First-principles data

When In$_{4}$MnPd$_{5}$ (#123) is calculated with MS-B86bl (remark: not the ground state), the average DOS within approximately ±0.2 eV of the Fermi level is 0.387 states/eV per atom, the spin polarization P close to the Fermi level is -6.14 % and the largest single-site spin moment (m$_{max}$) is 4.108 μB.
When In$_{2}$AlAs$_{3}$ (#139) is calculated with hybrid DFT (HSE06), the volume per atom is 21.3 Å³ per atom.
When LuCoGa$_{5}$ (#123) is calculated with MACE-MPA-0 (machine-learned potential), the ΔH$_{f}$ is -0.46 eV/atom.
When Te$_{2}$Se (#186) (started as Cmc21) is calculated with HSE06+D3(BJ) (remark: doubtful: it includes the strain energy of another functional's geometry), the ΔH$_{f}$ is 0.09 eV/atom.
When CoAl$_{6}$ (#166) (no spin) is calculated with MS-PBEl, the average DOS within approximately ±0.4 eV of the Fermi level is 0.488 states/eV per atom.
We ran DFT-PBEsol on LiHg$_{2}$GaTe$_{4}$ (#121) and found that its m$_{e}$* is 0.06 mₑ.
When CH$_{6}$N$_{3}$O$_{4}$Re (#2) is calculated with r2SCAN-L, the absorption edge at α = 10 μm⁻¹ is 4.265 eV, the spectral reflectance at 589 nm is 10.85 %, the refractive index at 589 nm is 1.982, the Im(ñ) at 589 nm is 0.000, the refractive index at 193 nm is 2.119 and the Im(ñ) at 193 nm is 1.103.
We ran BLYP on PtNi$_{7}$ (#187) (+1.5% uniaxial strain along [11-20]) and found that its magnetization M is 0.58 μ_B/atom.
When C4N4O4Sn (P21/c) is calculated with r2SCAN+D3(BJ), the calculated band gap E$_{g}$ is 4.56 eV.
We ran PET-OMat-S (machine-learned potential) on AlS (I4/mmm) and found that its volume per atom is 17.5 Å³ per atom.
When Na2UO3 (C2/m) is calculated with r2SCAN+SOC, the largest single-site spin moment (m$_{max}$) is 1.923 μB and the maximum absolute site-resolved orbital moment m$_{orb}$ is 1.003 μB.
Experimentally, InP (F-43m) has a density of 4.79 g/cm³ (theoretical density). When rock-salt indium(III) phosphide (#225) is calculated with DFT (r2SCAN), the theoretical density is 5.831 g cm⁻³, the ⟨d$_{NN}$⟩ is 2.748 Å, the a is 5.497 Å and the average P-site bond length (6 nearest neighbors) is 2.748 Å.